First-principles data

CHCHC adsorbed on Si-terminated C49-TiSi2(021) (axes a < c < b) | rev-vdW-DF2 | Bader net charge Q_ads: -2.11 e | ΔΦ (after minus before adsorption) at one adsorbate per 1.36 nm²: -0.20 eV | top harmonic vibrational frequency of the adsorbed species: 3012 cm^-1
atomic H adsorbed on Si-terminated tetragonal MoSi2(112) precovered with 9.7 H per nm², slab cell with a surface area of 1.24 nm² | rev-vdW-DF2 (remark: the surface itself rearranges) | Bader net charge Q_ads: -0.62 e | adsorbate-induced work function change: -0.15 eV | top harmonic vibrational frequency of the adsorbed species: 1782 cm^-1